[DFT (r2SCAN)] Dy2GeSe (space group C2/c), (001) face: specific surface energy = 0.8 J/m2
[r2SCAN+rVV10 with the gap of HSE06, with independent particles] AgBiOS (space group P4/nmm): film extinction coefficient at 248 nm = 1.77, film refractive index at 248 nm = 3.28
[r2SCAN with the coupling to phonons] TiNb2Se (space group P4/nmm), spin-orbit: if heavy: linear specific heat coefficient γel (r2SCAN, incl. any SOC correction) = 11.46 mJ/(mol K²)
[DFT (r2SCAN)] beryllium silicon nitride (BeSiN2) (space group P-42c): shear modulus G = 191 GPa, modulus of elasticity = 453 GPa
[r2SCAN+rVV10] Bi4SiTe7 (space group P-3m1): ρ_calc = 7.34 g/cm3, formation energy with respect to competing phases = 76 meV/atom, energy of cohesion = 2.88 eV per atom
[r2SCAN+U] Zn2VO4 (space group Imma): maximum local magnetic moment = 0.80 μ_B, volume magnetization μ0M = 0.00 T, FM stabilisation energy against the most favourable competing order = -7 meV per magnetic atom
[hybrid DFT (HSE06)] Ca4MgAl10C10 (space group P-3m1): computed band gap Eg = 1.6 eV
[DFT (r2SCAN)] In2SiS (space group P3m1): computed band gap Eg = 0.0 eV
[DFT (r2SCAN)] aluminum oxyfluoride (AlOF) (space group Cmmm): magnetic moment = 0.0 μ_B/atom
[r2SCAN+rVV10] (NO)(B2F7) (space group P1), (001) face: specific surface energy = 0.2 J/m2
[DFT (r2SCAN)] BaOsIrB2 (space group Cccm): magnetic moment = 0.0 μ_B/atom
[DFT (r2SCAN)] LaYO2Te (space group I4mm), temperature: 300, grain: 20: lattice contribution to the c-axis thermal conductivity at room temperature from Boltzmann transport theory at the r2SCAN level = 2.45 W/m·K